{"compound": "cubic Sc-Ti-Ir-Co compound ScTiIrCo", "space_group": "F-43m, No. 216", "system": "Hf incorporated on the Ti sublattice, 1 in every 8 substituted", "method": "DFT (PBEsol)", "ΔE_sub [eV]": -0.08}
{"compound": "monoclinic strontium hafnium vanadium oxide (SrHfV2O8)", "space_group": "C2/m, No. 12", "system": "N incorporated on the O sublattice (site 2 of 3), 1 in every 32 substituted", "method": "r2SCAN meta-GGA", "ΔE_sub [eV]": 5.31}
{"compound": "monoclinic magnesium cadmium mercury telluride (MgCd2Hg4Te7)", "space_group": "Cm, No. 8", "system": "Sb incorporated on the Te sublattice (next to 3 Cd and 1 Hg), 1 in every 21 substituted", "method": "MS-B86bl", "remark": "doubtful: it includes the strain energy of another functional's geometry", "ΔE_sub [eV]": 1.32}
{"compound": "CaCrF5", "space_group": "C2/m", "system": "Ni substituting for Cr (site 1 of 2), 1 in 4", "method": "HSE06 hybrid DFT", "remark": "doubtful: it includes the strain energy of another functional's geometry", "ΔE_sub [eV]": 4.83}
{"compound": "tetragonal Mo-Co-Ni compound MoCo2Ni", "space_group": "I-4m2, No. 119", "system": "vanadium incorporated on the Mo sublattice, 1 in every 9 substituted", "method": "DFT (PBEsol)", "ΔE_sub [eV]": -0.59}
{"compound": "delafossite CuO2Sc", "space_group": "R-3m, No. 166", "system": "Mn incorporated on the Sc sublattice, 1 in every 13 substituted", "method": "r2SCAN meta-GGA", "ΔE_sub [eV]": 4.86}
{"compound": "SbPbF7", "space_group": "P-1", "system": "In substituting for Pb, 1 in 4", "method": "rVV10", "ΔE_sub [eV]": 1.67}
{"compound": "chalcopyrite cadmium germanium arsenide", "system": "Nb incorporated on the Cd sublattice, 1 in every 10 substituted", "method": "WC", "remark": "doubtful: it includes the strain energy of another functional's geometry", "ΔE_sub [eV]": 1.55}